P on C's site next to a vacancy of C in 4H-SiC [P63mc] (4H polytype, charge +2, spin 1/2, on the quasi-cubic site of C and the quasi-cubic site of C, about C1 symmetry, nucleus: C with 4 Si at 1.85 to 1.90 Å, 3.68 Å from the atom with the most spin, mean of 2 alike) was studied in DD-PBE0 on HSE06 geometries, where its isotropic ¹³C hyperfine coupling constant equals 13.4 MHz, its axial component b of the carbon-13 hyperfine tensor (A∥ = a + 2b) equals 2.94 MHz and its local spin population from Voronoi analysis equals 0.029 electrons.